DFT results

r²SCAN run on zinc-blende ZnS (F-43m), sodium replacing zinc complexed with a zinc-site vacancy, charge state -1 finished: average partial charge from Bader analysis of 2 zinc atoms 4.9 Å away from the defect center = 0.94 e, average partial charge from Bader analysis of 2 zinc atoms 5.0 Å away from the defect center = 0.93 e, net Bader charge of one zinc atom located 5.5 Å from the centre of the defect = 0.93 e
r2SCAN on r2SCAN+rVV10 geometries run on hydroxylated wz-ZnO(0001) (5.6 μ-OH nm⁻²), surface Zn atom (bonded to 3 O, and to Cl of the adsorbate; 1.3 Å below the adsorbate-free surface's top heavy atom) beside reacted SiH2Cl2 (split into ClH2Si (on O) and Cl (on Zn)), surface coverage 0.92 nm⁻² (remark: the slab has an unscreened polarization field; other products may be lower) finished: net Bader charge of the zinc atom in the ground state = 1.25 e, q_Bader(Zn) with the core hole (hole charge included) = 1.82 e